LaAuCd (P-62m, no. 189) was studied in r²SCAN, where its ρ_calc equals 9.84 g/cm³, its formation energy ΔEcp relative to the most competing phases equals -29 meV atom⁻¹, its cohesive energy per atom equals 3.54 eV per atom and its density of states at the Fermi energy equals 0.82 per eV per atom.

BaEu2PdO5 (P4/mbm, no. 127) was studied in r²SCAN, where its formation energy from the elements equals -2.56 eV per atom.

Within r²SCAN, GdPtGa (P-62m, no. 189) is found to have a shear modulus G of 37 GPa and a tensile modulus of 101 GPa.

NiAsS (P213) was studied in PBE, where its shear modulus G equals 60 GPa and its tensile modulus equals 152 GPa.

Within r²SCAN, IrPTe (P213) is found to have a computed bandgap energy of 1.12 eV.

Within r2SCAN+rVV10, FrIF (I4/mmm) is found to have a ρ_calc of 5.86 g/cm³ and a formation energy ΔEcp relative to the most competing phases of 4 meV atom⁻¹.

Within r2SCAN+rVV10, Zr2IBr3 (Cm, no. 8) is found to have a formation energy from the elements of -1.38 eV per atom.

Within HSE06, Ba2BeH6 (C2, no. 5) is found to have a computed bandgap energy of 3.73 eV.